Simulation summary

In-N hydrolysis TS in water, InF₂(H₂O)-NHIn(OH)₂(H₂O) cluster model of InN, 3 further explicit waters, in pure water, hydrolysis; at this point: In-N breaks and H transfer / ωB97M-V/SMD//B3LYP-D4 / In(central)–N(leaving) Wiberg index 0.11 / IAO atomic charge at the In centre 1.65 e / IAO-derived partial atomic charge on the N being displaced -1.02 e
first transition state for In-N bond cleavage by HF with H₃O⁺ in the InN cluster model In(NH₂)₂(NH₃)-NHIn(NH₂)₂(NH₃) in water, 3 further explicit waters, etchant at 1 mol/L, its parts already together, a path on which the metal first binds the new group; at this point: In-F forms / ωB97M-V/SMD//B3LYP-D4 / In(central)–N(leaving) Wiberg index 0.51 / IAO atomic charge at the In centre 1.53 e / IAO-derived partial atomic charge on the N being displaced -1.00 e / WBI of the forming In–F bond 0.08